DFT results

monoclinic As2Se3 (space group No. 14), Ge atom occupying a Se lattice site, Wyckoff position 4e, coordinated by 2 As at 2.43 Å on average by DD-RSH-CAM -> distance from the Ge atom to its nearest neighbour, As (charge +4) 2.58 Å, displacement of the Ge atom from the lattice site (charge +4) 1.92 Å